Simulation summary

At the DFT (r2SCAN) level, a neutral Li interstitial in IrWO5 (Amm2) (28-atom cell, from the pure elements) shows an E$_{form}$ of -2.41 eV.

At the PET-OMat-S (machine-learned potential) level, a neutral tungsten antisite on the molybdenum site (W$_{Mo}$) (site 1 of 3) in WMo$_3$S$_8$ (Pmm2) (24-site supercell, all Δμ = 0 relative to the elemental phases) (remark: doubtful: it includes the strain energy of another functional's geometry) shows an E$_{form}$ of 0.21 eV.